When Zr₂Co₃Cu [P6₃/mmc] is calculated with DFT (r2SCAN), the ε_2 at 3 eV excluding the intraband (Drude) term is 16 and the ε_2 at 5 eV excluding the intraband (Drude) term is 8.6.

We ran r²SCAN+U on KMoF6 [Immm] and found that its NN Mo–F separation is 1.88 Å and its NN K–F separation is 2.61 Å.